Formula	Symmetry	Method	Remark	Result
Mg<sub>2</sub>HgZn<sub>2</sub>Se<sub>5</sub>	I-4m2	HSE06 + spin-orbit coupling	-	undoped Seebeck coefficient α at 900 K (scattering rate ∝ DOS) -1009 μV/K
BaSrOTe	P4/nmm	r2SCAN + spin-orbit coupling	-	undoped Seebeck coefficient α at 900 K (scattering rate ∝ DOS) -1004 μV/K
KC3O3	Fddd	HSE06 + spin-orbit coupling	-	undoped Seebeck coefficient α at 900 K (scattering rate ∝ DOS) 184 μV/K
YWC2	Pnma	HSE06 + spin-orbit coupling	-	undoped Seebeck coefficient α at 300 K (scattering rate ∝ DOS) 10 μV/K; undoped Seebeck coefficient α at 600 K (scattering rate ∝ DOS) 17 μV/K; undoped Seebeck coefficient α at 900 K (scattering rate ∝ DOS) 18 μV/K
Hg<sub>5</sub>Te<sub>4</sub>Se	R3m	r2SCAN + spin-orbit coupling	The undoped crystal's own electrons and holes change the coefficient by 10 μV/K or more up to 10¹⁹ per cm³ at 300 K, up to 10²⁰ at 600 K and up to 10²⁰ at 900 K, and the second set's often at heavier doping and lower temperature too. Those values, of which some even have their sign reversed, hang on the overlap, and on giving electrons and holes the same relaxation time. r2SCAN can close a real gap. HSE06 gives these bands no gap	undoped Seebeck coefficient α at 300 K (scattering rate ∝ DOS) 5 μV/K
Ba2AgSbO6	I4/m	HSE06 + spin-orbit coupling	-	undoped Seebeck coefficient α at 900 K (scattering rate ∝ DOS) -733 μV/K
CoAuS<sub>2</sub>	P6<sub>3</sub>/mmc	r2SCAN + spin-orbit coupling	The undoped crystal's own electrons and holes change the coefficient by 10 μV/K or more up to 10¹⁹ per cm³ at 600 K and up to 10²⁰ at 900 K, and the second set's often at heavier doping and lower temperature too. Those values, of which some even have their sign reversed, hang on the gap, and on giving electrons and holes the same relaxation time. r2SCAN usually makes a gap too narrow. HSE06 gives these bands a gap of 1.17 eV	undoped Seebeck coefficient α at 900 K (scattering rate ∝ DOS) 8 μV/K
orthorhombic CdP<sub>2</sub>	-	HSE06 + spin-orbit coupling	-	undoped Seebeck coefficient α at 900 K (scattering rate ∝ DOS) -338 μV/K
In<sub>7</sub>Te<sub>10</sub>	R32	r2SCAN + spin-orbit coupling	The undoped crystal's own electrons and holes change the coefficient by 10 μV/K or more up to 10¹⁸ per cm³ at 900 K, and the second set's often at heavier doping and lower temperature too. Those values hang on the gap, and on giving electrons and holes the same relaxation time. r2SCAN usually makes a gap too narrow. In the DFT code and without spin-orbit coupling, HSE06 gives these bands a gap of 1.72 eV	undoped Seebeck coefficient α at 600 K (scattering rate ∝ DOS) -401 μV/K; undoped Seebeck coefficient α at 900 K (scattering rate ∝ DOS) -160 μV/K
CaIn2P2	P63/mmc	HSE06 + spin-orbit coupling	-	undoped Seebeck coefficient α at 600 K (scattering rate ∝ DOS) 518 μV/K; undoped Seebeck coefficient α at 900 K (scattering rate ∝ DOS) 431 μV/K
In2Se5	Cc	HSE06 + spin-orbit coupling	-	undoped Seebeck coefficient α at 900 K (scattering rate ∝ DOS) -1031 μV/K
BaCaTe<sub>2</sub>	R-3m	HSE06 + spin-orbit coupling	-	undoped Seebeck coefficient α at 900 K (scattering rate ∝ DOS) -71 μV/K